Simulation summary

According to r²SCAN+rVV10//rev-vdW-DF2, the surface reaction CH3NC(CH3)NCH* + O* ⟶ CH3NC(CH3)NC* + OH* on the Ru(10-15) slab (remark: the same calculation in rev-vdW-DF2 missed its lab check) has an activation barrier from reactants adsorbed at infinite separation of 1.40 eV.